Computed values

At the r2SCAN meta-GGA level, Ag1 Ba1 Te3 Y1 [No. 63] shows a theoretical band gap of 1.09 eV. According to r2SCAN meta-GGA, Ti_Mn (14-fold site) in Au4 Mn3 [No. 139] (sublattice concentration 1/15) (remark: not the ground state) has a substitution energy of -0.45 eV.